Calculated properties

Compound & Space group & Case & Method & Remark & Result \\
\hline
Ta2SiC & P63/mmc & - & LAK & doubtful: it includes the strain energy of another functional's geometry & heat of formation -0.51 eV atom⁻¹ \\
monoclinic C10H8BrAs3O2 & P2_1/m, monoclinic & - & B1WC & - & theoretical E$_{g}$ 2.38 eV \\
SrGa$_{2}$ & P6/mmm, hexagonal & ε_[1$\bar{1}$00] = +1.5%, uniaxial & DFT-r2SCAN & - & average strain perpendicular to the loading direction -0.238 % \\
elpasolite Cs$_{2}$KCrF$_{6}$ & - & - & HSEsol & - & incompressibility 41 GPa \\
TlLi$_{2}$BiCl$_{6}$ & R$\bar{3}$, rhombohedral & pressure: 2 GPa & DFT-HSE06 & - & effective mass of electrons 0.70 m0 \\
PbHg$_{2}$STe$_{2}$ & P3m1, trigonal & - & DFT-PBEsol & - & volume per atom 32.5 Å^3/atom \\
K$_{2}$SnBr$_{6}$ & Fm$\bar{3}$m, cubic & at the lattice parameters of K$_{2}$SnCl$_{6}$ & DFT-r2SCAN & - & effective mass of electrons 0.24 m0 \\
Rh$_{2}$NiPtAl$_{4}$ & Amm2, orthorhombic & pressure: 10 GPa & r2SCAN+SOC & - & volume per atom 12.6 Å^3/atom \\
Pb5SnTe6 & C2/m & - & MACE-MPA-0 (machine-learned potential) & - & G$_{H}$ 20.36 GPa; Young's modulus (Voigt–Reuss–Hill average) 51.85 GPa; polycrystalline Poisson's ratio ν (Hill average) 0.273; longitudinal wave speed c$_{L}$ in a polycrystal 2.931 km/s; aggregate shear-wave velocity V$_{S}$ 1.637 km/s; Debye temperature derived from elastic moduli 165.9 K \\
CoFe3N4 & Pc & - & MACE-MPA-0 (machine-learned potential) & - & volume per atom 9.5 Å^3/atom \\
YAgAl & C2/m, monoclinic & - & DFT-r2SCAN & - & incompressibility 81 GPa \\
CaMnSb$_{2}$ & P4/nmm, tetragonal & - & DFT (LDA) & - & net magnetic moment μ 0.00 μB per atom \\
Ta$_{2}$MoGe$_{2}$Si$_{4}$ & C2, monoclinic & pressure: 6 GPa & PBEsol+DMFT & - & maximum PM-phase persistent d-shell moment 0.083 Bohr magnetons; maximum short-time (τ = 0) d-shell moment 1.713 Bohr magnetons; quasiparticle mass enhancement 1/Z 1.027 \\
FeRh$_{2}$S$_{4}$ & P$\bar{1}$, triclinic & - & GAM & - & net magnetic moment μ 0.00 μB per atom \\
C$_{4}$H$_{10}$Se & P2$_{1}$, monoclinic & pressure: 2 GPa & HSE06+D3(BJ) & doubtful: the cell isn't fully relaxed & theoretical direct gap E$_{g}$,dir 4.552 eV; hole eff. mass (directional harmonic avg.) 3.028 m0 \\
Ba4CaTe5 & R-3m & - & vdW-DF & - & hole eff. mass (directional harmonic avg.) 0.450 m0 \\
Ga$_{3}$AlPBi$_{3}$ & Pmm2, orthorhombic & - & DFT-r2SCAN & - & incompressibility 51 GPa \\
HfAu$_{4}$Hg & C2/m, monoclinic & - & GAM & - & volume per atom 19.8 Å^3/atom \\
BaCaSb & P4/nmm, tetragonal & - & PBEsol+D3(BJ) & - & heat of formation -0.92 eV atom⁻¹ \\
KRbCd$_{2}$Ir$_{2}$Cl$_{12}$ & C2, monoclinic & ε_[100] = -1%, uniaxial & DFT-HSE06 & - & theoretical E$_{g}$ 3.80 eV \\
FeCoC & P2/m, monoclinic & parallel (FM) spin order & WC & - & largest on-site spin moment 1.638 Bohr magnetons \\
Pr$_{2}$O$_{2}$S & P$\bar{3}$m1, trigonal & - & r2SCAN+D4 & - & volume per atom 18.4 Å^3/atom \\
Fe3SnS2 & P63/mmc & - & DFT (LDA) & - & heat of formation -0.04 eV atom⁻¹ \\
UNiGa & P$\bar{6}$2m, hexagonal & - & GAM & doubtful & heat of formation -0.56 eV atom⁻¹ \\